DFT results

Within DFT-HSE06, CuCsGeSe3 in Fddd is found to have a formation energy per atom of -0.64 eV/atom.
Within r2SCANh, Ni2LaSrO6 in Fm-3m is found to have a formation energy per atom of -2.17 eV/atom.
InSb3O6 in C2 was studied in r2SCAN+rVV10, where its formation energy per atom equals -1.54 eV/atom.
LuErTe2 in R-3m was studied in DFT-r2SCAN, where its formation energy per atom equals -1.32 eV/atom.